Relaxed structures from a DFT study of these cases:
- bis(ethylcyclopentadienyl)ruthenium adsorbed on a full inhibitor layer of aniline (bound by aniline → C6H6N* + H*; 2.7 per nm²) on bare NiSi(010), in the setting Pnma, whose b is the shortest axis
- the reaction Ru(EtCp)2 → C14H17Ru* + H* (by C-H scission; Ru(EtCp)2 = bis(ethylcyclopentadienyl)ruthenium) at a full inhibitor layer of aniline (bound by aniline → C6H6N* + H*; 2.7 per nm²) on bare NiSi(010), in the setting Pnma, whose b is the shortest axis
- the reaction [C6H5N]H* + Ru(EtCp)2 → [C6H5N]Ru(EtCp)* + EtCpH (Ru(EtCp)2 = bis(ethylcyclopentadienyl)ruthenium) at a full inhibitor layer of aniline (bound by aniline → C6H6N* + H*; 2.7 per nm²) on bare NiSi(010), in the setting Pnma, whose b is the shortest axis
- bis(ethylcyclopentadienyl)ruthenium adsorbed on a full inhibitor layer of aniline (bound by aniline → C6H6N* + H*; 2.7 per nm²), less one molecule per cell, on bare NiSi(010), in the setting Pnma, whose b is the shortest axis
- the reaction Ru(EtCp)2 → Ru(EtCp)* + EtCp* (Ru(EtCp)2 = bis(ethylcyclopentadienyl)ruthenium) at a full inhibitor layer of aniline (bound by aniline → C6H6N* + H*; 2.7 per nm²), less one molecule per cell, on bare NiSi(010), in the setting Pnma, whose b is the shortest axis
- the reaction Ru(EtCp)2 → C14H17Ru* + H* (by C-H scission; Ru(EtCp)2 = bis(ethylcyclopentadienyl)ruthenium) at a full inhibitor layer of aniline (bound by aniline → C6H6N* + H*; 2.7 per nm²), less one molecule per cell, on bare NiSi(010), in the setting Pnma, whose b is the shortest axis
- the reaction [C6H5N]H* + Ru(EtCp)2 → [C6H5N]Ru(EtCp)* + EtCpH (Ru(EtCp)2 = bis(ethylcyclopentadienyl)ruthenium) at a full inhibitor layer of aniline (bound by aniline → C6H6N* + H*; 2.7 per nm²), less one molecule per cell, on bare NiSi(010), in the setting Pnma, whose b is the shortest axis

They can include metastable forms and reference structures, such as a clean host or a free molecule. Learned potentials proposed many of the starting structures, and made any amorphous part.

A slab (C26H32N2Ni40RuSi40), relaxed in r2SCAN+rVV10 with the first 32 atoms held:
141
Lattice="10.1792 0 0 0 11.0949 0 0 0 27.5" pbc="T T F"
Si 4.181 0.468 6
Si 9.271 0.468 6
Si 1.636 2.305 6
Si 6.726 2.305 6
Ni 5.048 3.819 6
Ni 10.138 3.819 6
Ni 2.503 4.502 6
Ni 7.593 4.502 6
Si 4.181 6.016 6
Si 9.271 6.016 6
Si 1.636 7.853 6
Si 6.726 7.853 6
Ni 5.048 9.367 6
Ni 10.138 9.367 6
Ni 2.503 10.049 6
Ni 7.593 10.049 6
Ni 2.586 1.045 7.674
Ni 7.676 1.045 7.674
Ni 0.041 1.728 7.674
Ni 5.131 1.728 7.674
Si 3.453 3.242 7.674
Si 8.543 3.242 7.674
Si 0.908 5.079 7.674
Si 5.998 5.079 7.674
Ni 2.586 6.593 7.674
Ni 7.676 6.593 7.674
Ni 0.041 7.276 7.674
Ni 5.131 7.276 7.674
Si 3.453 8.79 7.674
Si 8.543 8.79 7.674
Si 0.908 10.626 7.674
Si 5.998 10.626 7.674
Si 4.177 0.263 9.17
Si 9.253 0.266 9.184
Si 1.618 2.498 9.173
Si 6.732 2.494 9.177
Ni 5.038 9.249 9.344
Ni 5.018 3.932 9.369
Ni 10.096 3.937 9.382
Ni 2.484 4.608 9.365
Ni 7.572 4.621 9.393
Si 4.18 6.106 9.396
Si 9.259 6.134 9.429
Si 6.739 7.731 9.447
Si 1.641 7.768 9.399
Ni 10.119 9.257 9.35
Ni 2.464 9.933 9.383
Ni 7.545 9.919 9.408
Ni 2.555 1.056 10.543
Ni 5.13 1.699 10.544
Ni 7.649 1.054 10.598
Ni 0.023 1.686 10.592
Si 3.427 3.14 10.873
Si 8.506 3.15 10.89
Si 0.831 10.657 10.945
Si 5.909 10.678 10.951
Si 0.93 5.085 11.183
Si 6.012 5.056 11.214
Ni 2.601 6.641 11.156
Ni 5.114 7.227 11.175
Ni 0.069 7.276 11.189
Si 8.566 8.824 11.226
Si 3.595 8.916 11.215
Ni 7.675 6.654 11.309
Ni 5.024 3.365 12.443
Ni 10.11 3.429 12.42
Ni 2.482 10.534 12.439
Si 9.34 0.802 12.534
Si 4.224 0.966 12.5
Si 1.67 1.887 12.494
Si 6.877 1.977 12.548
Ni 2.427 4.108 12.545
Ni 7.552 10.439 12.458
Ni 7.593 4.22 12.561
Si 1.723 8.267 12.645
Si 4.104 5.618 12.692
Ni 10.096 9.643 12.724
Si 9.322 5.749 12.785
Si 6.553 8.199 12.762
Ni 4.987 9.878 12.807
H 2.171 7.742 13.981
H 4.317 6.135 14.079
H 8.516 8.601 14.314
H 7.485 5.774 14.546
C 9.977 6.275 14.516
N 9.505 8.728 14.532
C 6.378 7.618 14.579
H 3.747 9.061 14.732
H 4.948 2.743 14.848
H 0.301 4.212 14.805
N 4.709 9.409 14.76
H 2.248 11.043 14.958
C 10.037 7.54 15.138
C 0.347 5.207 15.247
C 6.917 6.463 15.163
H 9.549 9.492 15.202
H 4.678 10.257 15.327
H 6.301 0.457 15.404
C 5.526 8.381 15.387
H 0.823 2.134 15.56
H 8.045 2.17 15.817
C 4.869 2.757 15.928
C 2.045 0.307 15.961
H 8.649 0.565 16.222
C 1.283 1.471 16.278
H 3.577 4.54 16.287
C 6.491 0.784 16.433
C 0.468 7.701 16.382
C 7.919 1.328 16.503
C 0.948 5.358 16.488
C 6.716 6.14 16.495
C 4.136 3.708 16.689
C 5.343 8.091 16.734
C 5.492 1.828 16.819
H 0.512 8.696 16.819
H 7.144 5.229 16.899
H 1.363 4.492 16.993
Ru 3.305 1.719 17.077
C 1.018 6.623 17.057
H 6.395 11.002 17.083
C 2.454 10.802 17.191
C 5.956 6.98 17.3
H 4.698 8.722 17.335
H 3.012 9.884 17.299
H 8.162 1.67 17.512
C 1.222 1.584 17.7
H 1.486 6.772 18.023
C 4.298 3.378 18.07
C 5.132 2.219 18.151
H 0.712 2.363 18.247
C 1.95 0.493 18.278
H 5.806 6.753 18.348
H 3.866 3.911 18.905
H 5.454 1.727 19.058
C 2.081 0.152 19.729
H 2.967 10.618 19.857
H 1.222 10.628 20.021
H 3.032 1.973 20.394
H 1.278 1.985 20.575
C 2.168 1.359 20.653
H 2.263 1.047 21.694

A slab (C26H32N2Ni40RuSi40), relaxed in r2SCAN+rVV10 with the first 32 atoms held:
141
Lattice="10.1792 0 0 0 11.0949 0 0 0 27.5" pbc="T T F"
Si 4.181 0.468 6
Si 9.271 0.468 6
Si 1.636 2.305 6
Si 6.726 2.305 6
Ni 5.048 3.819 6
Ni 10.138 3.819 6
Ni 2.503 4.502 6
Ni 7.593 4.502 6
Si 4.181 6.016 6
Si 9.271 6.016 6
Si 1.636 7.853 6
Si 6.726 7.853 6
Ni 5.048 9.367 6
Ni 10.138 9.367 6
Ni 2.503 10.049 6
Ni 7.593 10.049 6
Ni 2.586 1.045 7.674
Ni 7.676 1.045 7.674
Ni 0.041 1.728 7.674
Ni 5.131 1.728 7.674
Si 3.453 3.242 7.674
Si 8.543 3.242 7.674
Si 0.908 5.079 7.674
Si 5.998 5.079 7.674
Ni 2.586 6.593 7.674
Ni 7.676 6.593 7.674
Ni 0.041 7.276 7.674
Ni 5.131 7.276 7.674
Si 3.453 8.79 7.674
Si 8.543 8.79 7.674
Si 0.908 10.626 7.674
Si 5.998 10.626 7.674
Si 4.178 0.263 9.171
Si 9.251 0.265 9.183
Si 1.618 2.498 9.173
Si 6.731 2.493 9.178
Ni 5.04 9.248 9.344
Ni 5.02 3.934 9.374
Ni 10.094 3.933 9.377
Ni 2.487 4.608 9.361
Ni 7.57 4.621 9.394
Si 4.184 6.108 9.398
Si 9.258 6.133 9.429
Si 1.64 7.77 9.396
Ni 10.117 9.257 9.352
Ni 2.462 9.935 9.379
Ni 7.544 9.917 9.409
Si 6.74 7.728 9.451
Ni 2.555 1.057 10.54
Ni 5.128 1.699 10.545
Ni 7.647 1.053 10.602
Ni 0.02 1.684 10.589
Si 3.425 3.141 10.876
Si 8.501 3.15 10.89
Si 0.827 10.657 10.948
Si 5.908 10.679 10.955
Ni 2.603 6.639 11.146
Si 0.934 5.077 11.17
Si 6.017 5.055 11.224
Ni 5.118 7.23 11.183
Ni 0.07 7.274 11.183
Si 8.568 8.827 11.23
Si 3.594 8.919 11.205
Ni 7.681 6.656 11.321
Ni 5.019 3.365 12.449
Ni 10.109 3.417 12.415
Ni 2.479 10.537 12.438
Si 9.34 0.806 12.537
Si 4.222 0.969 12.506
Si 1.671 1.877 12.493
Ni 7.549 10.444 12.467
Si 6.873 1.98 12.552
Ni 2.423 4.105 12.551
Ni 7.599 4.217 12.572
Si 1.727 8.273 12.63
Si 4.102 5.615 12.691
Ni 10.091 9.645 12.734
Si 9.343 5.73 12.782
Si 6.56 8.212 12.769
Ni 4.979 9.872 12.807
H 2.228 7.744 13.943
H 4.311 6.128 14.08
H 8.509 8.493 14.311
C 10.137 6.288 14.447
N 9.483 8.692 14.535
H 0.791 4.314 14.582
H 7.617 5.855 14.583
C 6.368 7.609 14.58
H 3.673 9.051 14.7
N 4.648 9.362 14.739
C 0.771 5.305 15.038
H 5.604 1.288 15.128
C 10.136 7.545 15.09
H 2.138 10.844 15.089
C 6.943 6.473 15.166
H 9.469 9.445 15.218
H 4.312 3.625 15.336
H 4.637 10.2 15.327
C 5.423 8.294 15.353
H 0.997 2.124 15.56
H 7.034 10.591 15.702
C 1.986 0.184 16.072
C 5.313 1.756 16.057
C 4.633 3.009 16.166
C 1.566 5.534 16.151
C 1.37 1.45 16.319
C 0.688 7.757 16.26
H 2.214 4.744 16.515
C 6.648 6.071 16.46
H 8.191 0.486 16.586
C 5.118 7.904 16.651
H 0.644 8.733 16.732
C 7.461 10.776 16.693
C 1.505 6.769 16.783
H 7.109 5.177 16.864
H 7.983 9.866 17.001
Ru 3.406 1.475 17.106
C 5.743 6.802 17.219
H 4.366 8.453 17.206
C 2.323 10.702 17.34
C 5.594 1.265 17.372
H 8.92 2.675 17.38
H 2.778 9.737 17.502
C 4.483 3.3 17.557
C 6.388 0.034 17.723
C 1.314 1.664 17.735
H 2.089 6.965 17.676
H 5.727 10.269 17.857
H 0.906 3.746 17.97
H 4.019 4.181 17.977
H 5.502 6.502 18.232
C 5.068 2.225 18.298
C 1.906 0.518 18.359
C 9.29 2.651 18.408
C 0.635 2.798 18.437
H 6.861 0.198 18.696
H 8.977 1.705 18.854
H 8.808 3.464 18.956
H 2.016 0.376 19.425
H 5.124 2.149 19.374
H 0.989 2.84 19.472

A slab (C26H32N2Ni40RuSi40), relaxed in r2SCAN+rVV10 with the first 32 atoms held:
141
Lattice="10.1792 0 0 0 11.0949 0 0 0 27.5" pbc="T T F"
Si 4.181 0.468 6
Si 9.271 0.468 6
Si 1.636 2.305 6
Si 6.726 2.305 6
Ni 5.048 3.819 6
Ni 10.138 3.819 6
Ni 2.503 4.502 6
Ni 7.593 4.502 6
Si 4.181 6.016 6
Si 9.271 6.016 6
Si 1.636 7.853 6
Si 6.726 7.853 6
Ni 5.048 9.367 6
Ni 10.138 9.367 6
Ni 2.503 10.049 6
Ni 7.593 10.049 6
Ni 2.586 1.045 7.674
Ni 7.676 1.045 7.674
Ni 0.041 1.728 7.674
Ni 5.131 1.728 7.674
Si 3.453 3.242 7.674
Si 8.543 3.242 7.674
Si 0.908 5.079 7.674
Si 5.998 5.079 7.674
Ni 2.586 6.593 7.674
Ni 7.676 6.593 7.674
Ni 0.041 7.276 7.674
Ni 5.131 7.276 7.674
Si 3.453 8.79 7.674
Si 8.543 8.79 7.674
Si 0.908 10.626 7.674
Si 5.998 10.626 7.674
Si 1.622 2.397 9.25
Si 4.23 0.421 9.34
Si 9.199 0.4 9.272
Ni 2.51 4.533 9.344
Si 4.217 6.034 9.344
Si 1.638 7.846 9.33
Ni 5.074 9.329 9.313
Ni 10.105 9.316 9.294
Si 6.688 2.269 9.367
Ni 5.057 3.835 9.38
Ni 10.099 3.882 9.36
Ni 7.577 4.529 9.366
Si 9.23 6.093 9.382
Si 6.766 7.818 9.394
Ni 2.499 10.015 9.37
Ni 7.559 10.012 9.397
Ni 2.528 1.02 10.781
Ni 0.014 1.71 10.783
Si 3.451 3.114 10.937
Si 8.475 3.154 10.937
Si 0.792 10.612 10.915
Si 0.903 5.224 10.967
Si 6.038 5.176 11.043
Ni 2.646 6.61 10.992
Si 3.551 8.756 11.003
Ni 7.682 1.05 11.09
Ni 5.144 1.641 11.119
Ni 0.075 7.342 11.097
Ni 5.187 7.286 11.072
Si 8.606 8.854 11.128
Si 5.978 10.593 11.066
Ni 7.726 6.702 11.209
Ni 10.074 3.813 12.277
Ni 2.437 4.423 12.336
Ni 2.398 10.046 12.298
Ni 5.017 3.782 12.368
Si 1.548 2.335 12.476
Ni 7.602 4.466 12.456
Si 3.863 0.521 12.647
Si 4.145 5.861 12.622
Si 1.73 7.943 12.615
Ni 7.627 10.146 12.572
Si 9.527 0.555 12.676
Si 9.361 5.938 12.748
Ni 4.936 9.544 12.7
Si 6.765 2.368 12.751
Si 6.622 8.003 12.778
Ni 0.019 9.498 12.754
Ru 1.617 0.656 14.032
H 4.178 6.378 14.024
H 2.069 7.406 13.973
H 8.511 8.618 14.269
H 3.715 8.463 14.442
H 6.388 10.645 14.537
C 6.631 1.809 14.622
C 9.9 6.31 14.551
C 6.394 7.423 14.599
N 9.49 8.72 14.552
N 4.564 9.011 14.619
H 5.561 2.062 14.724
H 3.879 3.151 14.703
H 7.602 5.656 14.711
H 0.087 4.225 14.806
C 6.812 0.402 15.059
H 2.475 4.009 15.247
C 9.934 7.545 15.218
H 9.522 9.523 15.169
H 4.263 9.809 15.166
C 0.121 5.195 15.298
C 7.006 6.364 15.276
C 5.483 8.178 15.351
C 3.17 3.219 15.539
C 7.369 2.585 15.648
H 7.431 3.664 15.649
C 2.431 1.929 15.681
H 4.121 0.492 15.79
C 3.047 0.635 15.815
C 1.032 1.733 15.872
H 0.263 2.488 15.859
C 0.802 0.337 16.08
C 2.056 10.756 16.096
C 7.511 0.387 16.224
H 2.206 9.698 16.257
H 10.011 11.009 16.289
C 0.202 7.653 16.532
C 7.855 1.75 16.604
C 0.561 5.287 16.612
C 6.872 6.189 16.648
H 4.435 4.566 16.662
C 5.347 8.035 16.726
C 3.918 3.615 16.81
H 7.749 10.594 16.803
H 0.199 8.625 17.016
H 4.669 2.864 17.074
H 0.87 4.396 17.147
H 7.395 5.376 17.141
C 0.611 6.529 17.233
H 4.64 8.659 17.265
C 6.081 7.059 17.389
H 3.236 3.722 17.657
H 8.839 3.182 17.825
C 8.503 2.143 17.893
H 9.397 1.536 18.073
H 0.952 6.622 18.258
H 5.99 6.944 18.463
H 6.668 2.623 18.948
C 7.546 1.986 19.078
H 7.196 0.955 19.163
H 8.033 2.257 20.016

A slab (C26H32N2Ni40RuSi40), relaxed in r2SCAN+rVV10 with the first 32 atoms held:
141
Lattice="10.1792 0 0 0 11.0949 0 0 0 27.5" pbc="T T F"
Si 4.181 0.468 6
Si 9.271 0.468 6
Si 1.636 2.305 6
Si 6.726 2.305 6
Ni 5.048 3.819 6
Ni 10.138 3.819 6
Ni 2.503 4.502 6
Ni 7.593 4.502 6
Si 4.181 6.016 6
Si 9.271 6.016 6
Si 1.636 7.853 6
Si 6.726 7.853 6
Ni 5.048 9.367 6
Ni 10.138 9.367 6
Ni 2.503 10.049 6
Ni 7.593 10.049 6
Ni 2.586 1.045 7.674
Ni 7.676 1.045 7.674
Ni 0.041 1.728 7.674
Ni 5.131 1.728 7.674
Si 3.453 3.242 7.674
Si 8.543 3.242 7.674
Si 0.908 5.079 7.674
Si 5.998 5.079 7.674
Ni 2.586 6.593 7.674
Ni 7.676 6.593 7.674
Ni 0.041 7.276 7.674
Ni 5.131 7.276 7.674
Si 3.453 8.79 7.674
Si 8.543 8.79 7.674
Si 0.908 10.626 7.674
Si 5.998 10.626 7.674
Si 4.191 0.309 9.208
Si 9.252 0.263 9.177
Si 1.624 2.488 9.187
Si 6.72 2.475 9.178
Ni 10.117 9.249 9.345
Ni 5.045 9.269 9.325
Ni 5.027 3.925 9.363
Ni 10.089 3.923 9.37
Ni 2.495 4.599 9.395
Ni 7.554 4.613 9.415
Si 4.194 6.107 9.402
Si 9.246 6.126 9.425
Si 1.642 7.77 9.396
Ni 2.474 9.945 9.379
Ni 7.55 9.904 9.416
Si 6.731 7.714 9.464
Ni 2.542 1.049 10.576
Ni 7.659 1.045 10.598
Ni 0.012 1.679 10.61
Ni 5.168 1.728 10.656
Si 3.474 3.128 10.88
Si 8.499 3.152 10.89
Si 0.815 10.637 10.93
Si 5.922 10.656 10.945
Si 0.89 5.089 11.14
Ni 2.588 6.624 11.155
Ni 5.12 7.246 11.19
Ni 0.066 7.264 11.19
Si 8.564 8.799 11.226
Si 3.564 8.888 11.169
Si 5.965 5.008 11.282
Ni 7.673 6.633 11.356
Si 4.176 0.816 12.442
Ni 10.111 3.457 12.409
Ni 2.443 10.477 12.432
Si 9.342 0.753 12.522
Si 1.622 1.889 12.506
Ni 2.462 4.157 12.514
Ni 7.555 10.419 12.45
Si 6.921 1.98 12.552
Ni 7.604 4.224 12.564
Si 1.731 8.238 12.649
Si 4.084 5.729 12.705
Ni 10.099 9.619 12.728
Si 9.344 5.742 12.822
Si 6.586 8.189 12.796
Ni 4.965 9.792 12.761
Ni 4.898 2.987 12.891
H 3.66 3.908 13.509
H 2.242 7.726 13.96
H 4.407 6.115 14.106
H 8.567 8.488 14.336
C 10.148 6.281 14.491
N 9.541 8.692 14.553
H 0.707 4.27 14.677
C 6.432 7.724 14.66
N 4.789 9.545 14.749
C 4.838 2.699 14.819
H 7.747 6.029 14.811
H 3.793 9.469 14.956
H 3.594 0.853 15.122
H 8.753 2.019 15.123
C 0.726 5.27 15.11
C 0.008 7.547 15.117
H 5.095 10.446 15.143
H 7.552 10.703 15.066
H 9.525 9.45 15.231
C 7.073 6.685 15.346
C 5.502 8.468 15.4
C 4.11 1.702 15.554
H 5.8 4.559 15.573
C 5.236 3.67 15.791
C 7.629 0.254 15.935
C 8.262 1.535 15.955
C 1.521 5.488 16.227
C 0.759 7.758 16.273
Ru 6.127 1.789 16.414
H 2.13 4.682 16.621
C 6.849 6.434 16.694
C 5.22 8.187 16.731
H 0.759 8.748 16.723
H 1.357 1.397 16.843
C 1.53 6.745 16.82
C 4.025 2.062 16.938
C 4.726 3.301 17.078
C 7.102 0.001 17.241
H 7.379 5.622 17.178
H 4.467 8.775 17.247
C 8.115 2.071 17.268
C 5.908 7.179 17.393
H 8.492 3.027 17.604
H 6.595 10.198 17.56
H 2.132 6.936 17.701
H 3.376 0.257 17.847
C 1.724 1.646 17.842
C 3.22 1.334 17.966
H 1.53 2.708 18.007
H 4.851 3.855 17.999
C 7.391 1.13 18.07
H 5.701 6.971 18.436
H 1.138 1.078 18.568
H 3.577 1.593 18.967
C 7.102 1.251 19.531
H 6.212 0.661 19.771
H 6.865 2.291 19.771
H 9.168 1.391 20.18
H 8.537 10.839 20.158
C 8.284 0.782 20.383
H 8.059 0.856 21.448

A slab (C26H32N2Ni40RuSi40), relaxed in r2SCAN+rVV10 with the first 32 atoms held:
141
Lattice="10.1792 0 0 0 11.0949 0 0 0 27.5" pbc="T T F"
Si 4.181 0.468 6
Si 9.271 0.468 6
Si 1.636 2.305 6
Si 6.726 2.305 6
Ni 5.048 3.819 6
Ni 10.138 3.819 6
Ni 2.503 4.502 6
Ni 7.593 4.502 6
Si 4.181 6.016 6
Si 9.271 6.016 6
Si 1.636 7.853 6
Si 6.726 7.853 6
Ni 5.048 9.367 6
Ni 10.138 9.367 6
Ni 2.503 10.049 6
Ni 7.593 10.049 6
Ni 2.586 1.045 7.674
Ni 7.676 1.045 7.674
Ni 0.041 1.728 7.674
Ni 5.131 1.728 7.674
Si 3.453 3.242 7.674
Si 8.543 3.242 7.674
Si 0.908 5.079 7.674
Si 5.998 5.079 7.674
Ni 2.586 6.593 7.674
Ni 7.676 6.593 7.674
Ni 0.041 7.276 7.674
Ni 5.131 7.276 7.674
Si 3.453 8.79 7.674
Si 8.543 8.79 7.674
Si 0.908 10.626 7.674
Si 5.998 10.626 7.674
Si 4.191 0.303 9.203
Si 9.252 0.258 9.174
Si 1.621 2.494 9.181
Si 6.722 2.483 9.173
Ni 10.116 9.247 9.347
Ni 5.045 9.266 9.327
Ni 5.026 3.928 9.36
Ni 10.086 3.927 9.373
Ni 2.493 4.602 9.396
Ni 7.552 4.617 9.419
Si 4.194 6.108 9.403
Si 9.245 6.13 9.428
Si 1.641 7.767 9.397
Ni 2.473 9.942 9.378
Ni 7.549 9.9 9.418
Si 6.732 7.711 9.465
Ni 7.658 1.048 10.583
Ni 2.542 1.05 10.563
Ni 0.012 1.679 10.599
Ni 5.167 1.729 10.64
Si 3.471 3.126 10.874
Si 8.495 3.15 10.895
Si 0.818 10.64 10.927
Si 5.925 10.659 10.943
Si 0.886 5.089 11.147
Ni 2.588 6.624 11.157
Ni 5.119 7.242 11.193
Ni 0.063 7.266 11.193
Si 8.559 8.804 11.237
Si 3.567 8.891 11.171
Si 5.968 5.001 11.288
Ni 7.668 6.635 11.364
Si 4.18 0.833 12.436
Ni 10.109 3.444 12.414
Ni 2.447 10.489 12.43
Si 9.361 0.764 12.521
Si 1.634 1.888 12.5
Ni 2.462 4.154 12.51
Ni 7.558 10.449 12.458
Si 6.918 1.949 12.561
Ni 7.598 4.205 12.577
Si 1.732 8.244 12.645
Si 4.084 5.725 12.707
Ni 10.101 9.625 12.726
Si 9.337 5.733 12.823
Si 6.579 8.2 12.798
Ni 4.965 9.806 12.76
Ni 4.92 3.027 12.858
H 3.67 3.915 13.501
H 2.245 7.736 13.957
H 4.409 6.117 14.106
H 8.572 8.483 14.327
C 10.154 6.28 14.487
N 9.544 8.691 14.55
H 0.727 4.274 14.667
C 6.43 7.754 14.668
N 4.767 9.556 14.744
C 4.912 2.75 14.791
H 7.773 6.083 14.837
H 3.77 9.46 14.937
H 8.832 2.008 15.094
C 0.744 5.274 15.099
C 0.014 7.547 15.111
H 5.054 10.461 15.138
H 7.567 10.721 15.051
H 3.643 0.931 15.154
H 9.52 9.446 15.231
C 7.09 6.735 15.367
C 5.496 8.495 15.404
H 5.937 4.599 15.491
C 4.183 1.778 15.56
C 5.354 3.729 15.738
C 7.666 0.273 15.917
C 8.333 1.539 15.93
C 1.545 5.496 16.211
C 0.768 7.76 16.265
Ru 6.209 1.845 16.385
H 2.162 4.693 16.598
C 6.879 6.501 16.719
C 5.227 8.231 16.741
H 0.764 8.749 16.716
C 1.548 6.751 16.807
C 4.133 2.167 16.941
H 1.444 1.612 16.96
C 4.861 3.396 17.043
C 7.13 0.043 17.224
C 8.196 2.089 17.239
H 7.425 5.704 17.212
H 4.47 8.817 17.254
C 5.934 7.242 17.414
H 6.593 10.258 17.547
H 8.591 3.041 17.566
H 2.153 6.944 17.685
H 3.464 0.386 17.878
C 1.859 1.827 17.947
C 7.445 1.172 18.046
C 3.348 1.468 18.004
H 5.023 3.962 17.951
H 1.704 2.89 18.144
H 5.738 7.049 18.462
H 1.286 1.261 18.685
H 3.758 1.714 18.988
C 7.146 1.313 19.503
H 6.224 0.771 19.735
H 6.958 2.365 19.737
H 9.21 1.342 20.173
H 8.486 10.829 20.157
C 8.291 0.787 20.371
H 8.059 0.882 21.434
